crystal; space group; system; method; remark; result
amorphous mixed oxide of indium, gallium and zinc in the atomic proportions 3:1:2; -; "Ga atom (with a share of the trapped electrons; neighbours O at 1.87, 1.97 and 2.01 Å; nearest metal Zn at 2.47 Å; 4.79 Å from the defect) at interstitial H (charge -1; as a hydroxyl; nearest metals Ga at 2.3 Å, Zn at 2.6 Å, In at 2.7 Å, Ga at 2.8 Å and In at 2.8 Å)"; HSE06 ΔSCF on r2SCAN geometries; "not checked against measurements; a learned potential made the glass; it may ionize in a larger cell; metals trap two of the electrons, and in HSE06 such forms are almost never as stable as charge +1; without the cell's charged background, about 0.2 eV higher per unit of positive charge"; Ga 2p core-level shift (CLS) from the mean Ga binding energy in the pristine film -1.17 eV
Al2O3 on GaN(0001); -; "Ga atom (bonded to 3 N at 1.86 to 1.87 Å; 3.2 Å from the defect's centre; 1.4 Å into the GaN from the interface at the Ga face (0001) of GaN) at an O vacancy with added 2 H (charge +4; 1.7 Å into the amorphous Al2O3 from the interface at the Ga face (0001) of GaN) in a stack"; r2SCAN ΔSCF on HSE06 geometries; "atoms' shifts narrowly missed their lab check; one small model of the interface; the glass has partly ordered; includes a wider rearrangement of the stack; the passivant doesn't stay bonded at the defect"; Ga 2p core-level shift relative to the mean binding energy inside defect-free GaN 2.02 eV
amorphous mixed oxide of indium, gallium and zinc in the atomic proportions 1:3:2; -; "Ga atom (with a share of the trapped electrons; neighbours O at 1.87, 1.88 and 1.92 Å; nearest metal Ga at 2.39 Å; 1.69 Å from the defect) at an O vacancy (charge 0; the missing O was bonded to 2 Ga and 1 Zn; nearest metals Ga at 1.7 Å, Ga at 1.7 Å, Zn at 2.8 Å, Ga at 3.2 Å and Ga at 3.3 Å)"; LAK ΔSCF on r2SCAN geometries; "not checked against measurements; a learned potential made the glass"; Ga 2p core-level shift (CLS) from the mean Ga binding energy in the pristine film -0.18 eV
SiO₂-covered GaN(1-100); -; "Ga atom (bonded to 1 H at 1.54 Å and 3 N at 1.96 to 2.01 Å; bonded to the added H; 0.7 Å into the GaN from the interface) at an N vacancy with added 2 H (charge +1; 0.3 Å into the amorphous SiO2 from the interface) in a stack"; r2SCAN ΔSCF on HSE06 geometries; "atoms' shifts narrowly missed their lab check; one small model of the interface; atoms move off their sites; a lower structure may be missing"; Ga 2p core-level shift relative to the mean binding energy inside defect-free GaN 0.28 eV
a-GaZnO (Ga:Zn = 1:5); -; "Ga atom (with a share of the trapped electrons; neighbours O at 1.89, 1.90 and 1.91 Å; nearest metal Zn at 2.59 Å; 1.6 Å from the defect) at an O vacancy with one H 2.5 Å away (charge -1; as H on metal; the missing O was bonded to 1 Ga and 3 Zn; the metals nearest to the vacant site are Ga at 1.6 Å, Zn at 1.6 Å, Zn at 1.7 Å, Zn at 2.5 Å and Ga at 3.2 Å)"; HSE06 ΔSCF on r2SCAN geometries; "not checked against measurements; a learned potential made the glass; metals trap two of the electrons, and in HSE06 such forms are almost never as stable as charge +1; without the cell's charged background, about 0.2 eV higher per unit of positive charge"; Ga 2p core-level shift (CLS) from the mean Ga binding energy in the pristine film -0.16 eV
pseudomorphic Al0.25Ga0.75N on GaN(0001); -; "Ga atom (bonded to 3 N at 1.98 to 2.10 Å and 1 Ga at 2.67 Å; 1.8 Å from the defect's centre; 1.7 Å into the Al0.25Ga0.75N from the interface at the Ga face (0001) of GaN) at an N vacancy (charge -1; 1.0 Å into the Al0.25Ga0.75N from the interface at the Ga face (0001) of GaN) in a stack"; HSE06 ΔSCF; "atoms' shifts narrowly missed their lab check; one small model of the interface; the alloy is an ordered stand-in"; Ga 2p binding energy shift with respect to the same atom without the defect -0.86 eV
zinc-blende GaP; F-43m; Cl_{P} defect, charge 0, atom: Ga with 3 P at 2.37 to 2.65 Å, 1 Ga at 2.71 Å and 1 Cl at 2.90 Å, 2.9 Å from the defect; r2SCAN ΔSCF; "such values missed their lab check, which had only other elements; one k-point can split like atoms by about 0.3 eV"; "ΔBE(Ga 2p) vs. defect-free bulk -0.34 eV; initial-state Ga 2p binding-energy shift with respect to the pristine crystal -0.24 eV; final-state contribution to the Ga 2p core-level shift relative to the perfect crystal -0.10 eV"
amorphous mixed oxide of indium, gallium and zinc in the atomic proportions 3:2:1; -; "Ga atom (with a share of the trapped electrons; neighbours O at 1.88, 1.89 and 1.98 Å; nearest metal Ga at 2.60 Å; 1.68 Å from the defect) at an O vacancy (charge 0; the missing O was bonded to 1 In and 2 Ga; nearest metals Ga at 1.5 Å, Ga at 1.7 Å, In at 2.7 Å, Ga at 3.3 Å and Zn at 3.6 Å)"; HSE06 ΔSCF on r2SCAN geometries; "not checked against measurements; a learned potential made the glass"; Ga 2p core-level shift (CLS) from the mean Ga binding energy in the pristine film -0.41 eV
Al₂O₃-covered Al₀.₂₅Ga₀.₇₅N(0001); -; "Ga atom (bonded to 3 N at 1.95 to 1.97 Å; 1.9 Å from the defect's centre; 3.5 Å into the Al0.25Ga0.75N from the interface at the Ga face (0001) of Al0.25Ga0.75N) at an N vacancy (charge +1; 4.0 Å into the Al0.25Ga0.75N from the interface at the Ga face (0001) of Al0.25Ga0.75N) in a stack"; r2SCAN ΔSCF on HSE06 geometries; "atoms' shifts narrowly missed their lab check; one small model of the interface; the glass has partly ordered"; Ga 2p binding energy shift with respect to the same atom without the defect 0.40 eV
amorphous mixed oxide of indium, gallium and zinc in the atomic proportions 1:3:6; -; "Ga atom (with a share of the trapped electrons; neighbours O at 1.86, 1.91 and 1.93 Å; nearest metal Ga at 2.43 Å; 2.82 Å from the defect) at an O vacancy holding one H (charge -1; as H on metal; the missing O was bonded to 1 Ga and 3 Zn; nearest metals Zn at 1.9 Å, Zn at 2.0 Å, Ga at 2.1 Å, Zn at 2.7 Å and Ga at 2.8 Å)"; HSE06 ΔSCF on r2SCAN geometries; "not checked against measurements; a learned potential made the glass; metals trap two of the electrons, and in HSE06 such forms are almost never as stable as charge +1; without the cell's charged background, about 0.2 eV higher per unit of positive charge"; Ga 2p core-level shift (CLS) from the mean Ga binding energy in the pristine film -0.27 eV
amorphous mixed oxide of indium, gallium and zinc in the atomic proportions 2:3:1; -; "Ga atom (with a share of the trapped electrons; neighbours O at 1.88, 1.90 and 1.91 Å; nearest metal Ga at 2.38 Å; 2.33 Å from the defect) at interstitial H (charge -1; as a hydroxyl; nearest metals Ga at 2.1 Å, Ga at 2.3 Å, In at 2.4 Å, Zn at 2.7 Å and Zn at 3.2 Å)"; HSE06 ΔSCF on r2SCAN geometries; "not checked against measurements; a learned potential made the glass; the structure isn't a minimum in HSE06; metals trap two of the electrons, and in HSE06 such forms are almost never as stable as charge +1; without the cell's charged background, about 0.2 eV higher per unit of positive charge"; Ga 2p core-level shift (CLS) from the mean Ga binding energy in the pristine film -0.88 eV
a-InGaO (In:Ga = 1:5); -; nearest metal to an H on metal at interstitial H (charge -1); HSE06 ΔSCF on r2SCAN geometries; "not checked against measurements; a learned potential made the glass; without the cell's charged background, about 0.2 eV higher per unit of positive charge; some sites include a lasting rearrangement of the glass; most sites probably have a lower form"; "ΔE_B(Ga 2p) relative to the Ga average in the defect-free film (mean of 29 sites where the atom is Ga) -0.33 eV; minimum Ga 2p core-level binding-energy shift over 29 Ga sites (relative to the Ga mean in the defect-free film) -0.68 eV; XPS binding-energy shift of Ga 2p from the gallium average in the defect-free film (highest value among 29 sites where the probed atom is Ga) 0.26 eV; mean Ga 2p binding-energy shift of the 14 sites coordinated by 3 O and 1 H, referenced to the mean for Ga in the defect-free film -0.28 eV; mean Ga 2p binding-energy shift of the 11 sites coordinated by 4 O and 1 H, referenced to the mean for Ga in the defect-free film -0.38 eV; mean Ga 2p binding-energy shift of the 4 sites coordinated by 5 O and 1 H, referenced to the mean for Ga in the defect-free film -0.37 eV"
amorphous mixed oxide of indium, gallium and zinc in the atomic proportions 2:1:3; -; "Ga atom (neighbours O at 1.82, 1.83, 1.87 and 1.88 Å; nearest metal Zn at 3.15 Å), pristine, quenched model 7"; HSE06 ΔSCF on r2SCAN geometries; "not checked against measurements; a learned potential made the glass"; Ga 2p core-level shift (CLS) from the mean Ga binding energy in the pristine film -0.06 eV
a-GaZnO (Ga:Zn = 1:1); -; "Ga atom (neighbours O at 1.82, 1.86 and 1.95 Å; H at 1.59 Å; nearest metal Zn at 2.95 Å; 1.59 Å from the defect) at an O vacancy holding one H (charge -1; as H on metal; the missing O was bonded to 2 Ga and 1 Zn; nearest metals Ga at 1.9 Å, Zn at 2.1 Å, Ga at 2.6 Å, Zn at 3.0 Å and Zn at 3.1 Å)"; LAK ΔSCF on r2SCAN geometries; "not checked against measurements; a learned potential made the glass; metals trap two of the electrons; without the cell's charged background, about 0.2 eV higher per unit of positive charge"; Ga 2p core-level shift (CLS) from the mean Ga binding energy in the pristine film -0.14 eV
Al₂SiO₅-covered GaN(0001); -; "Ga atom (bonded to 4 N at 1.86 to 1.98 Å; 1.9 Å from the defect's centre; 1.7 Å into the GaN from the interface at the N face (000-1) of GaN) at an N dangling bond (backed by three Ga) (charge -1; 1.1 Å into the GaN from the interface at the N face (000-1) of GaN) in a stack"; r2SCAN ΔSCF on HSE06 geometries; "atoms' shifts narrowly missed their lab check; one small model of the interface"; Ga 2p binding energy shift with respect to the same atom without the defect -0.98 eV
a-GaZnO (Ga:Zn = 2:1); -; "Ga atom (neighbours O at 1.83, 1.86 and 1.90 Å; H at 1.58 Å; nearest metal Ga at 3.10 Å; 1.58 Å from the defect) at an O vacancy holding two H (charge +2; as one H on metal and a hydroxyl; the missing O was bonded to 2 Ga and 2 Zn; nearest metals Ga at 1.7 Å, Ga at 2.3 Å, Zn at 2.4 Å, Zn at 2.5 Å and Ga at 3.5 Å)"; r2SCAN ΔSCF; "not checked against measurements; a learned potential made the glass; without the cell's charged background, about 0.2 eV higher per unit of positive charge"; Ga 2p core-level shift (CLS) from the mean Ga binding energy in the pristine film 0.19 eV
amorphous In-Ga oxide (In:Ga = 1:2); -; "Ga atom (neighbours O at 1.83, 1.87, 1.89 and 2.24 Å; H at 1.72 Å; nearest metal Ga at 2.85 Å; 1.72 Å from the defect) at an O vacancy holding one H (charge -1; as H on metal; the missing O was bonded to 1 In and 3 Ga; nearest metals Ga at 1.7 Å, Ga at 1.9 Å, Ga at 2.2 Å, In at 2.5 Å and Ga at 3.4 Å)"; r2SCAN ΔSCF; "not checked against measurements; a learned potential made the glass; it may ionize in a larger cell; metals trap two of the electrons, and in HSE06 such forms are almost never as stable as charge +1; without the cell's charged background, about 0.2 eV higher per unit of positive charge"; Ga 2p core-level shift (CLS) from the mean Ga binding energy in the pristine film -0.09 eV
amorphous In-Ga oxide (In:Ga = 3:1); -; random atom, defect-free; r2SCAN ΔSCF; "not checked against measurements; a learned potential made the glass"; "mean Ga 2p core-level binding-energy shift over 16 sites (relative to the Ga mean in the defect-free film) -0.06 eV; lowest of 16 site-resolved gallium 2p binding-energy shifts, with the gallium mean in the defect-free film taken as zero -0.36 eV; maximum ΔE_B(Ga 2p) over 16 sites, referenced to the mean for Ga in the defect-free film 0.30 eV; site-to-site variation (1σ) in the Ga 2p core-level shift across 16 sites 0.23 eV; Ga 2p BE shift vs. the defect-free film's Ga mean (average of the 9 sites with 4 O as bonded neighbors) -0.05 eV; Ga 2p BE shift vs. the defect-free film's Ga mean (average of the 6 sites with 5 O as bonded neighbors) -0.07 eV"
Si3N4 on the polar faces of GaN; -; "Ga atom (bonded to 3 N at 1.87 to 1.89 Å and 1 H at 1.95 Å; bonded to the added H; 3.3 Å into the GaN from the interface at the N face (000-1) of GaN) at interstitial H (charge +1; 5.2 Å into the GaN from the interface at the N face (000-1) of GaN) in a stack"; PBEsol ΔSCF on HSE06 geometries; "atoms' shifts narrowly missed their lab check; one small model of the interface"; "Ga 2p core-level shift relative to the mean binding energy inside defect-free GaN 1.21 eV; initial-state (IS) core-level shift ΔE_IS of Ga 2p, with the mean binding energy inside the defect-free GaN taken as zero 1.32 eV; screening contribution to the Ga 2p core-level shift, referenced to the average inside the GaN without the defect -0.11 eV"
alpha-GaN; -; nearest-neighbor As_{N}–Li_{Ga} pair, charge 0, atom: Ga with 3 N at 1.93 to 1.94 Å and 1 As at 2.34 Å, 2.3 Å from the defect; PBEsol ΔSCF on r2SCAN geometries; "such values missed their lab check, which had only other elements; HSE06 may give another structure"; ΔBE(Ga 2p) vs. defect-free bulk -0.09 eV
amorphous mixed oxide of indium, gallium and zinc in the atomic proportions 1:2:1; -; "Ga atom (with a share of the trapped electrons; neighbours O at 1.84, 1.89 and 1.91 Å; nearest metal In at 2.85 Å; 1.7 Å from the defect) at an O vacancy (charge 0; the missing O was bonded to 1 In, 1 Ga and 1 Zn; nearest metals Ga at 1.7 Å, In at 1.8 Å, Zn at 1.9 Å, Ga at 3.7 Å and In at 4.0 Å)"; HSE06 ΔSCF on r2SCAN geometries; "not checked against measurements; a learned potential made the glass"; Ga 2p core-level shift (CLS) from the mean Ga binding energy in the pristine film -0.11 eV
cubic gallium monoarsenide; -; Tc incorporated on the Ga sublattice, charge 0, atom: Ga with 4 As at 2.45 to 2.47 Å, 4.0 Å from the defect; HSE06 ΔSCF on r2SCAN geometries; "such values missed their lab check, which had only other elements; one k-point can split like atoms by about 0.3 eV"; ΔBE(Ga 2p) vs. defect-free bulk -0.09 eV
amorphous In-Ga-Zn oxide (In:Ga:Zn = 2:1:2); -; "Ga atom (neighbours O at 1.85, 1.85 and 1.86 Å; H at 1.61 Å; nearest metal In at 3.03 Å; 1.61 Å from the defect) at an O vacancy holding one H (charge +1; as H on metal; the missing O was bonded to 2 Ga and 1 Zn; nearest metals Ga at 1.7 Å, Zn at 2.1 Å, Ga at 2.8 Å, Zn at 2.9 Å and In at 3.4 Å)"; LAK ΔSCF on r2SCAN geometries; "not checked against measurements; a learned potential made the glass; includes a lasting rearrangement of the glass; without the cell's charged background, about 0.2 eV higher per unit of positive charge"; Ga 2p core-level shift (CLS) from the mean Ga binding energy in the pristine film 0.51 eV
Ge-I; -; nearest-neighbor C_{Ge}–Ga_{Ge} pair, at the measured lattice, charge -1, atom: Ga with 1 C at 2.09 Å and 3 Ge at 2.49 Å, part of the defect; r2SCAN ΔSCF; "such values missed their lab check, which had only other elements; one k-point can split like atoms by about 0.3 eV"; "Ga 2p core-level shift with respect to Ga_Ge in the -1 charge state 0.27 eV; initial-state term of ΔE_B(Ga 2p) (reference: Ga on the Ge site, defect charge -1) 0.15 eV; Ga 2p XPS shift due to final-state effects (referenced to gallium substituting for germanium in the -1 charge state) 0.12 eV"
InGaZnO₄ (amorphous); -; "Ga atom (with a share of the trapped electrons; neighbours O at 1.83, 1.86 and 1.87 Å; nearest metal In at 2.75 Å; 1.43 Å from the defect) at an O vacancy with one H 4.0 Å away (charge -1; as H on metal; the missing O was bonded to 1 In, 1 Ga and 1 Zn; the metals nearest to the vacant site are Ga at 1.4 Å, In at 1.7 Å, Zn at 2.2 Å, Zn at 3.3 Å and In at 3.5 Å)"; r2SCAN ΔSCF; "not checked against measurements; a learned potential made the glass; metals trap two of the electrons, and in HSE06 such forms are almost never as stable as charge +1; without the cell's charged background, about 0.2 eV higher per unit of positive charge"; Ga 2p core-level shift (CLS) from the mean Ga binding energy in the pristine film -0.51 eV
amorphous InGaZnO₄ capped with amorphous Al₂O₃; -; "Ga atom (bonded to 4 O at 1.82 to 1.87 Å; 1.8 Å from the defect's centre; 2.5 Å into the amorphous InGaZnO4 from the interface) at an O vacancy (charge +2; 3.9 Å into the amorphous InGaZnO4 from the interface) in a stack"; r2SCAN ΔSCF on HSE06 geometries; "atoms' shifts narrowly missed their lab check; one small model of the interface; includes a wider rearrangement of the stack; an unsure alignment"; Ga 2p binding energy shift relative to the average inside the defect-free amorphous InGaZnO₄ -0.08 eV
Al₂O₃ on In₀.₅Ga₀.₅As(001) (As-term.); -; "Ga atom (bonded to 3 As at 2.41 to 2.45 Å; 3.5 Å from the defect's centre; 2.9 Å into the In0.5Ga0.5As from the interface) at an As dangling bond (backed by one As, one Ga and one In) with O in place of the As (charge 0; 1.5 Å into the In0.5Ga0.5As from the interface) in a stack"; r2SCAN ΔSCF on HSE06 geometries; "atoms' shifts narrowly missed their lab check; one small model of the interface; the alloy is an ordered stand-in"; Ga 2p core-level shift relative to the mean binding energy inside defect-free In₀.₅Ga₀.₅As 0.30 eV
a-GaZnO (Ga:Zn = 5:1); -; "Ga atom (neighbours O at 1.95, 1.98, 2.07, 2.12 and 2.13 Å; H at 1.71 Å; nearest metal Ga at 2.69 Å; 1.71 Å from the defect) at an O vacancy holding two H (charge 0; as two H on metals; the missing O was bonded to 3 Ga; nearest metals Ga at 1.7 Å, Ga at 1.9 Å, Ga at 2.1 Å, Zn at 2.9 Å and Ga at 3.0 Å)"; HSE06 ΔSCF on r2SCAN geometries; "not checked against measurements; a learned potential made the glass"; Ga 2p core-level shift (CLS) from the mean Ga binding energy in the pristine film -0.24 eV
a-InGaO (In:Ga = 1:1); -; "Ga atom (with a share of the trapped electrons; neighbours O at 1.86, 1.89 and 1.95 Å; nearest metal In at 2.95 Å; 1.62 Å from the defect) at an O vacancy (charge 0; the missing O was bonded to 2 In and 1 Ga; nearest metals Ga at 1.6 Å, In at 2.0 Å, In at 2.3 Å, In at 3.6 Å and In at 3.7 Å)"; LAK ΔSCF on r2SCAN geometries; "not checked against measurements; a learned potential made the glass"; Ga 2p core-level shift (CLS) from the mean Ga binding energy in the pristine film -0.43 eV
amorphous InGaZnO₄ capped with amorphous SiO₂; -; "Ga atom (bonded to 4 O at 1.78 to 1.93 Å; 4.3 Å from the defect's centre; 1.1 Å into the amorphous InGaZnO4 from the interface) at C on O's site with added H (charge +5; 5.2 Å into the amorphous InGaZnO4 from the interface) in a stack"; r2SCAN ΔSCF on HSE06 geometries; "atoms' shifts narrowly missed their lab check; one small model of the interface; includes a wider rearrangement of the stack; an unsure alignment; atoms move off their sites"; Ga 2p binding energy shift relative to the average inside the defect-free amorphous InGaZnO₄ 0.81 eV